Computed values

| formula | functional | new Hf–C bond length in the first product [Å] | first-product Mayer bond order for the newly created Hf–C bond | partial atomic charge (Hirshfeld) on Hf in product 1 [e] | r(Zn–F) for the bond formed in the second product [Å] | MBO of the newly formed Zn–F bond in product 2 | Hirshfeld charge of the zinc atom in the second product [e] |
|---|---|---|---|---|---|---|---|
| gas-phase formation of Hf(C2H5)2F2 and Zn(C2H5)F from Hf(C2H5)F3 and Zn(C2H5)2 via ligand exchange | ωB97X-D3(BJ) | 2.21 | 0.99 | 0.86 | 1.76 | 0.79 | 0.56 |